DFT results

- Sc$_3$MoN$_4$ [P2/c, no. 13], N self-interstitial (N$_\text{i}$): r²SCAN interstitial nitrogen binding energy -3.06 eV, ΔV$_{rel}$(N_i) 11.1 Å³, change in total magnetic moment of the cell on adding one N atom 1 Bohr magnetons
- SrCu$_2$Ga$_3$ [P6/mmm, no. 191], N interstitial (N$_\text{i}$): r²SCAN interstitial nitrogen binding energy -1.04 eV, ΔV$_{rel}$(N_i) 10.6 Å³, change in total magnetic moment of the cell on adding one N atom 0.00 Bohr magnetons
- Sc$_5$WRu$_6$ [Cmmm, no. 65], N interstitial (N$_\text{i}$): r²SCAN interstitial nitrogen binding energy 1.06 eV, ΔV$_{rel}$(N_i) 8.4 Å³, change in total magnetic moment of the cell on adding one N atom 0.00 Bohr magnetons
- Al5 Ho1 Ni2 [Immm], N interstitial defect (N_i): r²SCAN (remark: 4f moments left out) interstitial nitrogen binding energy 0.83 eV, ΔV$_{rel}$(N_i) 4.6 Å³, change in total magnetic moment of the cell on adding one N atom 0.00 Bohr magnetons
- La$_2$Zn$_6$Si$_3$ [P-62m, no. 189], N interstitial (N$_\text{i}$): r²SCAN interstitial nitrogen binding energy 0.08 eV, ΔV$_{rel}$(N_i) 9.3 Å³, change in total magnetic moment of the cell on adding one N atom 0.00 Bohr magnetons
- Pd13B2 [P-1], interstitial N: r²SCAN interstitial nitrogen binding energy -1.25 eV, ΔV$_{rel}$(N_i) 11.3 Å³, change in total magnetic moment of the cell on adding one N atom 0.00 Bohr magnetons
- Nb$_3$Si [I-4, no. 82], N interstitial (N$_\text{i}$): r²SCAN interstitial nitrogen binding energy 1.64 eV, ΔV$_{rel}$(N_i) 4.9 Å³, change in total magnetic moment of the cell on adding one N atom 0.00 Bohr magnetons
- Ba$_2$Ru$_7$O$_{18}$ [P-1, no. 2], N interstitial (N$_\text{i}$): r²SCAN (remark: may include the filling of a band) interstitial nitrogen binding energy -2.42 eV
- NaLi$_2$In$_6$ [Immm, no. 71], N interstitial (N$_\text{i}$): r²SCAN interstitial nitrogen binding energy -0.39 eV, ΔV$_{rel}$(N_i) 5.0 Å³, change in total magnetic moment of the cell on adding one N atom 0.00 Bohr magnetons
- Ta$_4$BTe$_8$ [Pbam, no. 55], N interstitial (N$_\text{i}$): r2SCAN+rVV10 interstitial nitrogen binding energy -0.11 eV, ΔV$_{rel}$(N_i) 7.6 Å³, change in total magnetic moment of the cell on adding one N atom 0.00 Bohr magnetons
- NbRhP [Pnma, no. 62], N interstitial (N$_\text{i}$): r²SCAN interstitial nitrogen binding energy -1.25 eV, ΔV$_{rel}$(N_i) 9.9 Å³, change in total magnetic moment of the cell on adding one N atom 0.00 Bohr magnetons
- Nd2ZnSi3 [P6/mmm], interstitial N: r²SCAN (remark: 4f moments left out) interstitial nitrogen binding energy -0.31 eV, ΔV$_{rel}$(N_i) 15.6 Å³, change in total magnetic moment of the cell on adding one N atom 0.00 Bohr magnetons
- TiV$_2$C$_2$ [Immm, no. 71], N interstitial (N$_\text{i}$): r²SCAN interstitial nitrogen binding energy 2.59 eV, ΔV$_{rel}$(N_i) -1.1 Å³, change in total magnetic moment of the cell on adding one N atom 0.00 Bohr magnetons
- V$_4$C [I4$_1$/amd, no. 141], N interstitial (N$_\text{i}$): r²SCAN interstitial nitrogen binding energy 2.33 eV, ΔV$_{rel}$(N_i) 5.9 Å³, change in total magnetic moment of the cell on adding one N atom 0.00 Bohr magnetons
- Hf$_2$CN [R-3m, no. 166], N self-interstitial (N$_\text{i}$): r²SCAN interstitial nitrogen binding energy -2.57 eV, ΔV$_{rel}$(N_i) 9.9 Å³, change in total magnetic moment of the cell on adding one N atom 0.00 Bohr magnetons
- SrLaGa4 [P6/mmm], interstitial N: r²SCAN interstitial nitrogen binding energy 0.35 eV, ΔV$_{rel}$(N_i) 4.3 Å³, change in total magnetic moment of the cell on adding one N atom 0.00 Bohr magnetons